Task: estimate the r2SCAN with semicore states result for an O atom (bonded to 1 Ga and 3 Zn at 1.86 to 2.03 Å) in InGaZnO₄ in the amorphous state (defect-free, quenched sample 7) (remark: such values missed their lab check; a learned potential made the glass).
Answer: oxygen-17 quadrupolar coupling C_Q -2.75 MHz